crystal & space group & method & result \\
\hline
Ba5AuBi2 & I4/mcm & DFT (PBE) & formation energy from the elements -0.75 eV per atom \\
Zr3Ir2Si & No. 227 & r2SCAN meta-GGA & cell volume per atom 17.9 Å^3/atom \\
NaSe & No. 187 & r2SCAN meta-GGA & net spin moment 0.00 μB per atom \\
SrRuO3 & Imma & r2SCAN meta-GGA & formation energy from the elements -2.05 eV per atom \\
K2Tl2V2O7 & No. 12 & r2SCAN+U & cell volume per atom 17.7 Å^3/atom \\
Lu6VSb2 & No. 189 & DFT (PBE) & density 9.51 g/cm^3; decomposition energy ΔE_d (compound minus competing phases) 32 meV per atom; cohesive energy per atom 4.42 eV per atom; Fermi-level density of states 0.89 per eV per atom \\
Sc3SBr7 & No. 156 & r2SCAN+rVV10 & net spin moment 0.00 μB per atom \\
Ca2ThI6 & No. 156 & r2SCAN+rVV10 & density 5.17 g/cm^3; decomposition energy ΔE_d (compound minus competing phases) 48 meV per atom; cohesive energy per atom 3.76 eV per atom; Fermi-level density of states 0.15 per eV per atom \\
U3CS & No. 63 & r2SCAN meta-GGA & density 13.73 g/cm^3; decomposition energy ΔE_d (compound minus competing phases) 140 meV per atom; cohesive energy per atom 6.06 eV per atom; Fermi-level density of states 1.38 per eV per atom \\
LiRhIn & No. 47 & r2SCAN meta-GGA & formation energy from the elements -0.33 eV per atom \\
guyanaite (CrO(OH)) & No. 31 & DFT (PBEsol) & computed lowest direct bandgap 1.47 eV \\
SrNiF4 & No. 36 & r2SCAN meta-GGA & cell volume per atom 13.3 Å^3/atom \\